{"compound": "Ta3NbAs4O4", "space_group": "P1", "method": "r²SCAN", "formation enthalpy [eV atom⁻¹]": -1.41}
{"compound": "emplectite BiCuS2", "expt.": "formation enthalpy = -0.3581 eV/atom (298 K, EMF)", "method": "LDA", "remark": "doubtful: it includes the strain energy of another functional's geometry", "formation enthalpy [eV atom⁻¹]": -0.35}
{"compound": "cubic Ti4N", "space_group": "Pm-3m", "method": "LAK", "formation enthalpy [eV atom⁻¹]": -0.76}
{"compound": "tetragonal CoW2", "space_group": "I4/mcm", "method": "PBEsol", "formation enthalpy [eV atom⁻¹]": -0.02}
{"compound": "orthorhombic Zn2Ag4ScYSr2", "space_group": "C222", "method": "PBEsol", "formation enthalpy [eV atom⁻¹]": -0.19}
{"compound": "CsHg4P2As", "space_group": "P4/mmm", "method": "optB88-vdW", "formation enthalpy [eV atom⁻¹]": -0.10}
{"compound": "Ti4GeC2S", "space_group": "P-6m2", "method": "PET-OMat-S (machine-learned potential)", "formation enthalpy [eV atom⁻¹]": -1.06}
{"compound": "TaZrCN", "space_group": "Pmm2", "method": "r²SCAN+D3(BJ)-ATM+SOC", "formation enthalpy [eV atom⁻¹]": -1.23}